According to DD-PBE0 on HSE06 geometries, the Sc-Mn pair (ScGa–MnGa) in gallium nitride GaN (charge -1, spin 5/2, about Cs symmetry, nucleus: Ga with 4 N at 1.90 to 1.97 Å, 3.18 Å from the atom with the most spin, mean of 2 alike) (remark: the isotropic part lacks core polarization) has a ⁶⁹Ga isotropic hyperfine coupling of 8.04 MHz and an anisotropic part (A∥ − a_iso)/2 of the ⁶⁹Ga hyperfine interaction of 0.61 MHz.